{"compound": "tetragonal Ta2Si", "space_group": "No. 140", "system": "freestanding 1.6-nm-thick (110)-oriented thin film, 15 atomic layers, both faces Ta-terminated and cut 0.75 Å above the next Si layer, 300 K, current along [1-1-1]", "method": "PBEsol on rescaled r2SCAN geometries", "remark": "not checked against measurements", "width-normalised ballistic conductance for a chemical potential shift of -0.2 eV [G₀/nm]": 10.9, "width-normalised ballistic conductance for a chemical potential shift of -0.1 eV [G₀/nm]": 11.5, "width-normalised ballistic conductance for a chemical potential shift of +0.1 eV [G₀/nm]": 9.33, "width-normalised ballistic conductance for a chemical potential shift of +0.2 eV [G₀/nm]": 8.15}
{"compound": "tetragonal CuAl2", "space_group": "No. 140", "system": "freestanding 1.1-nm-thick (100)-oriented thin film, 11 atomic layers, both faces Al-terminated and cut 1.09 Å above the next Al layer, with 3.5 H atoms/nm² adsorbed in an ordered layer on the top face, 300 K, current along [001]", "method": "RPBE on rescaled r2SCAN geometries", "remark": "not checked against measurements; partly reconstructed from the ideal cut", "width-normalised ballistic conductance for a chemical potential shift of -0.2 eV [G₀/nm]": 12.0, "width-normalised ballistic conductance for a chemical potential shift of -0.1 eV [G₀/nm]": 12.3, "width-normalised ballistic conductance for a chemical potential shift of +0.1 eV [G₀/nm]": 10.8, "width-normalised ballistic conductance for a chemical potential shift of +0.2 eV [G₀/nm]": 10.1}
{"compound": "Ti", "space_group": "P63/mmc", "system": "free-standing 1.78 nm thick (10-11) film, 16 atomic layers, both faces Ti-terminated and cut 0.37 Å above the next layer, 300 K, current along [1-210]", "method": "PBEsol on rescaled r2SCAN geometries", "remark": "not checked against measurements; functionals differ widely on its moments", "G_ball/W [G₀/nm]": 13.9, "ballistic conductance per unit area [×10¹⁵ S/m²]": 0.612, "per-area ballistic conductance ratio (G/A)/(G/A)_bulk": 0.938, "bulk-normalized conductivity (CRTA, same τ as bulk)": 0.623, "relative contribution of the majority spin channel to the total ballistic conductance [%]": 53}
{"compound": "TaN", "space_group": "P-6m2", "system": "free-standing 2.94 nm thick (11-20) film, 20 atomic layers, 300 K, current along [0001]", "method": "RPBE on rescaled r2SCAN geometries", "remark": "not checked against measurements", "width-normalised ballistic conductance for a chemical potential shift of -0.2 eV [G₀/nm]": 6.98, "width-normalised ballistic conductance for a chemical potential shift of -0.1 eV [G₀/nm]": 6.70, "width-normalised ballistic conductance for a chemical potential shift of +0.1 eV [G₀/nm]": 5.69, "width-normalised ballistic conductance for a chemical potential shift of +0.2 eV [G₀/nm]": 6.41}
{"compound": "hexagonal Ru", "space_group": "No. 194", "system": "freestanding 1.17-nm-thick (10-10)-oriented thin film, 10 atomic layers, both faces Ru-terminated and cut 0.78 Å above the next layer, with 8.7 F atoms/nm² adsorbed in an ordered layer on the top face, 300 K, current along [1-210]", "method": "DFT (r2SCAN)", "remark": "not checked against measurements; magnetic here, unlike the bulk, perhaps spuriously; functionals differ widely on its moments", "width-normalised ballistic conductance for a chemical potential shift of -0.2 eV [G₀/nm]": 19.2, "width-normalised ballistic conductance for a chemical potential shift of -0.1 eV [G₀/nm]": 18.6, "width-normalised ballistic conductance for a chemical potential shift of +0.1 eV [G₀/nm]": 19.7, "width-normalised ballistic conductance for a chemical potential shift of +0.2 eV [G₀/nm]": 20.0}
{"compound": "orthorhombic Ni2Si", "space_group": "No. 62", "system": "freestanding 1.75-nm-thick (001)-oriented thin film, 30 atomic layers, both faces Ni-terminated and cut 0.64 Å above the next Si layer, 300 K, current along [010]", "method": "PBEsol on rescaled r2SCAN geometries", "remark": "not checked against measurements", "G_ball/W [G₀/nm]": 12.6, "ballistic conductance per unit area [×10¹⁵ S/m²]": 0.557, "per-area ballistic conductance ratio (G/A)/(G/A)_bulk": 0.844, "bulk-normalized conductivity (CRTA, same τ as bulk)": 0.687}
{"compound": "cubic PtAl2", "space_group": "No. 225", "system": "freestanding 2.29-nm-thick (110)-oriented thin film, 11 atomic layers, 300 K, current along [1-10]", "method": "RPBE on rescaled r2SCAN geometries", "remark": "not checked against measurements", "width-normalised ballistic conductance for a chemical potential shift of -0.2 eV [G₀/nm]": 19.9, "width-normalised ballistic conductance for a chemical potential shift of -0.1 eV [G₀/nm]": 20.5, "width-normalised ballistic conductance for a chemical potential shift of +0.1 eV [G₀/nm]": 20.3, "width-normalised ballistic conductance for a chemical potential shift of +0.2 eV [G₀/nm]": 20.7}
{"compound": "hexagonal TaSi2", "space_group": "No. 180", "system": "freestanding 0.22-nm-thick (0001)-oriented thin film, 1 atomic layer, 300 K, current along [11-20]", "method": "PBEsol on rescaled r2SCAN geometries", "remark": "not checked against measurements; the relaxation wasn't fully converged", "G_ball/W [G₀/nm]": 6.09, "ballistic conductance per unit area [×10¹⁵ S/m²]": 2.16, "per-area ballistic conductance ratio (G/A)/(G/A)_bulk": 5.79, "bulk-normalized conductivity (CRTA, same τ as bulk)": 9.69, "relative contribution of the majority spin channel to the total ballistic conductance [%]": 54}
{"compound": "cubic OsAl", "space_group": "No. 221", "system": "freestanding 0.43-nm-thick (111)-oriented thin film, 5 atomic layers, both faces Al-terminated, 300 K, current along [10-1]", "method": "PBEsol on rescaled r2SCAN geometries", "remark": "not checked against measurements; functionals differ widely on its moments", "width-normalised ballistic conductance for a chemical potential shift of -0.2 eV [G₀/nm]": 6.76, "width-normalised ballistic conductance for a chemical potential shift of -0.1 eV [G₀/nm]": 6.46, "width-normalised ballistic conductance for a chemical potential shift of +0.1 eV [G₀/nm]": 5.37, "width-normalised ballistic conductance for a chemical potential shift of +0.2 eV [G₀/nm]": 4.87}
{"compound": "trigonal Pd2Al3", "space_group": "No. 164", "system": "freestanding 1.17-nm-thick (10-10)-oriented thin film, 10 atomic layers, both faces Al-terminated, 300 K, current along [1-210]", "method": "DFT (r2SCAN)", "remark": "not checked against measurements", "width-normalised ballistic conductance for a chemical potential shift of -0.2 eV [G₀/nm]": 6.74, "width-normalised ballistic conductance for a chemical potential shift of -0.1 eV [G₀/nm]": 6.60, "width-normalised ballistic conductance for a chemical potential shift of +0.1 eV [G₀/nm]": 6.65, "width-normalised ballistic conductance for a chemical potential shift of +0.2 eV [G₀/nm]": 7.64}
{"compound": "hexagonal Al3Ir", "space_group": "No. 194", "system": "freestanding 0.64-nm-thick (11-20)-oriented thin film, 3 atomic layers, 300 K, current along [1-100]", "method": "PBEsol + non-self-consistent spin-orbit coupling on rescaled r2SCAN geometries", "remark": "not checked against measurements", "width-normalised ballistic conductance for a chemical potential shift of -0.2 eV [G₀/nm]": 3.20, "width-normalised ballistic conductance for a chemical potential shift of -0.1 eV [G₀/nm]": 3.77, "width-normalised ballistic conductance for a chemical potential shift of +0.1 eV [G₀/nm]": 3.76, "width-normalised ballistic conductance for a chemical potential shift of +0.2 eV [G₀/nm]": 3.41}
{"compound": "hexagonal Re", "space_group": "No. 194", "system": "freestanding 0.22-nm-thick (0001)-oriented thin film, 1 atomic layer, 300 K, current along [1-100]", "method": "PBEsol on rescaled r2SCAN geometries", "remark": "not checked against measurements; the relaxation wasn't fully converged", "G_ball/W [G₀/nm]": 10.5, "ballistic conductance per unit area [×10¹⁵ S/m²]": 3.65, "per-area ballistic conductance ratio (G/A)/(G/A)_bulk": 3.16, "bulk-normalized conductivity (CRTA, same τ as bulk)": 4.31, "relative contribution of the majority spin channel to the total ballistic conductance [%]": 50}